Calculated properties

MACE-MPA-0 (machine-learned potential) run on InScO₂ (C2/m, No. 12) finished: volume per atom = 15.9 Å^3/atom